DFT results

Compound; Symmetry; Case; Theory; Remark; Result
AgInCl4; C2/m; -; PBE+D3(BJ); doubtful; hole conductivity effective mass (directional harmonic mean) 2.554 m0
Ga5P4As; Imm2; -; LDA; -; hole conductivity effective mass (directional harmonic mean) 0.155 m0
MoSeTe; P-3m1; atomically thin sheet, 2 monolayers; PBE+D3(BJ); -; hole conductivity effective mass (directional harmonic mean) 0.763 m0
AgBiCrMoO8; I-4; -; r2SCAN; doubtful; hole conductivity effective mass (directional harmonic mean) 6.512 m0
BiSbBr6; C2; -; revPBE+D3(BJ); -; hole conductivity effective mass (directional harmonic mean) 2.044 m0
CdZnCl4; C2/m; -; PBE+D3(BJ); doubtful; hole conductivity effective mass (directional harmonic mean) 1.390 m0
CsTlClBr; P4mm; -; PBE; -; "hole conductivity effective mass (directional harmonic mean) 0.595 m0; G_VRH 4.56 GPa; aggregate Young's modulus Y (VRH) 12.01 GPa; elastic constant C11 20.63 GPa; elastic constant C12 12.82 GPa"
In4TeSeS2; Pm; -; r²SCAN+D3(BJ); -; hole conductivity effective mass (directional harmonic mean) 0.279 m0
Ge2Sb2Se2S3; Cm; -; PBE; doubtful: the gap is so narrow that the bands may be inverted; hole conductivity effective mass (directional harmonic mean) 0.120 m0
AlIn2GaP4; P-42m; -; WC; -; hole conductivity effective mass (directional harmonic mean) 0.207 m0
NaLiTaNbO6; C2; -; LDA; -; hole conductivity effective mass (directional harmonic mean) 1.937 m0
SnGeSi2O8; C2; -; PBEsol; doubtful; hole conductivity effective mass (directional harmonic mean) 3.416 m0
InGa5As2P4; P1; -; PBEsol; -; "hole conductivity effective mass (directional harmonic mean) 0.197 m0; mixing energy relative to Ga3AsP2 and In3AsP2 in the Cmc21 structure 7.421 meV per atom"
Sn2Ge2HfSi3O16; Pmm2; -; PBEsol; -; hole conductivity effective mass (directional harmonic mean) 1.559 m0
As2S3; P-1; sheet, 2 layers; PBEsol+D3(BJ); -; hole conductivity effective mass (directional harmonic mean) 0.966 m0
Na2SbNbO6; Fm-3m; -; PBE; doubtful; hole conductivity effective mass (directional harmonic mean) 1.516 m0
NaCl-type lithium hydride; -; -; PBEsol; -; "hole conductivity effective mass (directional harmonic mean) 0.378 m0; maximum zone-centre vibrational frequency of the computational cell 1030 cm⁻¹"
AgCuCl2; P3m1; -; PBE; -; "hole conductivity effective mass (directional harmonic mean) 0.833 m0; G_VRH 6.14 GPa; aggregate Young's modulus Y (VRH) 17.42 GPa; elastic constant C11 40.26 GPa; elastic constant C12 28.57 GPa"
Ti2Pt2GeSi; R3m; -; r2SCAN; -; hole conductivity effective mass (directional harmonic mean) 0.660 m0
Mg4CdO5; Immm; -; PBE; -; hole conductivity effective mass (directional harmonic mean) 1.832 m0
Al6As2PSb3; P31m; -; PBEsol; doubtful: the gap is so narrow that the bands may be inverted; hole conductivity effective mass (directional harmonic mean) 0.239 m0
GeBiSbTe4; R3m; -; vdW-DF-C09; -; hole conductivity effective mass (directional harmonic mean) 0.134 m0
Ga4AlP5; R3m; -; AM05; -; hole conductivity effective mass (directional harmonic mean) 0.230 m0
YScAl4N6; Cm; -; r2SCAN; -; "hole conductivity effective mass (directional harmonic mean) 0.507 m0; mixing energy relative to YSc5N6 and YAl5N6 in the C2/m structure 76.04 meV per atom"
K2La2SiC3O12; Pm; -; PBEsol; doubtful; hole conductivity effective mass (directional harmonic mean) 2.442 m0
BiSb5Te9; Cm; atomically thin sheet, thickness 1 layer; r²SCAN+D3(BJ); -; hole conductivity effective mass (directional harmonic mean) 0.481 m0
InGaP2; Amm2; -; LDA; -; hole conductivity effective mass (directional harmonic mean) 0.151 m0
Ga3AlAs4; Pm; -; PBE; -; hole conductivity effective mass (directional harmonic mean) 0.130 m0
Ge2Hf3SiN8; Pm; -; PBEsol; doubtful; hole conductivity effective mass (directional harmonic mean) 1.447 m0
MgZn4S5; R3m; -; LDA; -; hole conductivity effective mass (directional harmonic mean) 0.452 m0
3R-tungsten(IV) sulfide; -; atomically thin sheet, 3 monolayers; LDA; -; hole conductivity effective mass (directional harmonic mean) 0.729 m0
GeBi2Te4; R-3m; -; r²SCAN+rVV10; -; hole conductivity effective mass (directional harmonic mean) 0.155 m0